DFT results

1. NbCu2 (I4/mmm): PET-OMat-S (machine-learned potential) bulk modulus B 150 GPa